Simulation summary

| Crystal | Case | Functional | Remark | Result |
|---|---|---|---|---|
| cubic diamond (Fd-3m) with 1.56% substitution of C by Tl (dopant density 2.8×10²¹ cm⁻³) | periodic array of neutral dopants, at the undoped r2SCAN lattice, no spin-orbit coupling | r²SCAN | not checked against measurements; the valence band edge is ill-defined | computed second-lowest majority-spin in-gap impurity band, mean energy above the VBM 0.89 eV; computed minimum energy of the second-lowest majority-spin defect band within the gap, measured from the valence-band edge 0.73 eV; computed top of the second-lowest in-gap impurity band (majority spin) vs. VBM 1.20 eV; occupation of the second-lowest majority-spin in-gap impurity band 100 %; second-lowest majority-spin in-gap impurity-band weight on Tl 24 %; proportion of the second-lowest in-gap impurity band localised on the neighbours of Tl (majority spin) 36 % |
| 4H polytype of SiC (P6₃mc) with manganese substituted for 6.25% of its carbon atoms (3.0×10²¹ dopants per cm³) | periodic dopant array (neutral), hexagonal site, first shell 4 Si, lattice not relaxed for doping (undoped r2SCAN), Cs point group at the site, without SOC | r²SCAN | not checked against measurements; another form is close in energy, and other methods may prefer it | computed second-lowest majority-spin in-gap impurity band, mean energy above the VBM 1.07 eV; computed minimum energy of the second-lowest majority-spin defect band within the gap, measured from the valence-band edge 0.69 eV; computed top of the second-lowest in-gap impurity band (majority spin) vs. VBM 1.34 eV; occupation of the second-lowest majority-spin in-gap impurity band 100 %; second-lowest majority-spin in-gap impurity-band weight on Mn 79 %; proportion of the second-lowest in-gap impurity band localised on the neighbours of Mn (majority spin) 6 % |